Computed values

When Ti3Se2S4 (space group C2/m) is calculated with r2SCAN (remark: doubtful: it includes the strain energy of another functional's geometry), the TiSe2–TiS2 mixing energy (P-3m1 endmembers as reference) is 1.466 meV per atom.